First-principles data

With r2SCAN, we obtain for ordered In0.6Ga0.4P0.6Sb0.4 [R3m] (+2% uniaxial strain parallel to [1-100]) a cell parameter a of 4.283 Å, a c of 52.25 Å, a density of 4.989 g/cm³, an average distance from each atom to its closest neighbor of 2.533 Å, a minimum distance from P to its nearest neighbors of 2.368 Å and a largest P–ligand distance in the first coordination shell of 2.596 Å.
With r2SCAN, we obtain for CdPb3Te4 [Pmmm] ((001) in-plane biaxial strain of +1%) a cell parameter a of 4.573 Å, a length of lattice vector b of 6.541 Å, a c of 9.000 Å, a density of 7.677 g/cm³, an average distance from each atom to its closest neighbor of 3.168 Å and a minimum distance from Cd to its nearest neighbors of 3.095 Å.
Calculations on rock-salt CaSe [Fm-3m] with PBEsol yield a cell parameter a of 5.868 Å, a density of 3.913 g/cm³, an average distance from each atom to its closest neighbor of 2.934 Å and a Ca–neighbour distance averaged over the 6 closest atoms of 2.934 Å. In the lab, it shows a = 5.91 Å (rocksalt) and a density of 3.77 g/cm³ (B1).
Calculations on HfZr3N2 [Amm2] with r2SCAN yield a cell parameter a of 3.290 Å, a length of lattice vector b of 7.661 Å, a c of 7.592 Å, a density of 8.335 g/cm³ and an average distance from each atom to its closest neighbor of 2.249 Å.
With r2SCAN, we obtain for ordered Ba0.75Ca0.25Te [Cmmm] a cell parameter a of 9.768 Å, a length of lattice vector b of 13.81 Å, a c of 4.883 Å, a density of 4.853 g/cm³, an average distance from each atom to its closest neighbor of 3.395 Å and a minimum distance from Ca to its nearest neighbors of 3.332 Å.
Calculations on Ag2Sr2SeTeF2 [P4mm] with HSE06 yield a cell parameter a of 4.263 Å, a c of 9.521 Å, a density of 6.099 g/cm³ and an average distance from each atom to its closest neighbor of 2.662 Å.
Calculations on ordered Sr0.5Ca0.5N2 [C2] with r2SCAN yield a cell parameter a of 6.444 Å, a length of lattice vector b of 4.037 Å, a c of 6.667 Å, a density of 3.623 g/cm³, an average distance from each atom to its closest neighbor of 1.616 Å and a Sr–neighbour distance averaged over the 10 closest atoms of 2.708 Å.
With HSE06, we obtain for V2HfSrO8 [C2/m] a cell parameter a of 8.869 Å, a length of lattice vector b of 5.718 Å, a c of 7.348 Å, a density of 4.420 g/cm³, an average distance from each atom to its closest neighbor of 1.790 Å and a β (conventional cell) of 90.30 deg.
With r2SCAN, we obtain for Cu2NiSc3 [Cmmm] a cell parameter a of 4.542 Å, a length of lattice vector b of 13.57 Å, a c of 3.209 Å, a density of 5.384 g/cm³, an average distance from each atom to its closest neighbor of 2.748 Å and a minimum distance from Ni to its nearest neighbors of 2.726 Å.
Calculations on Ag2Pt3Ba [P6/mmm] with r2SCAN yield a cell parameter a of 5.572 Å, a c of 4.509 Å, a density of 12.85 g/cm³ and an average distance from each atom to its closest neighbor of 2.844 Å.
With r2SCAN, we obtain for Al4ZnAs4S [R3m] ((0001) in-plane biaxial strain of +0.8%) a cell parameter a of 4.019 Å, a c of 48.38 Å, a density of 3.718 g/cm³, an average distance from each atom to its closest neighbor of 2.410 Å, a minimum distance from Al to its nearest neighbors of 2.284 Å and a largest Al–ligand distance in the first coordination shell of 2.472 Å.
With r2SCAN+rVV10, we obtain for Zr2HfSe3Te3 [Cm] a cell parameter a of 14.65 Å, a length of lattice vector b of 3.865 Å, a c of 9.538 Å, a density of 6.335 g/cm³, an average distance from each atom to its closest neighbor of 2.744 Å and a β (conventional cell) of 107.9 deg.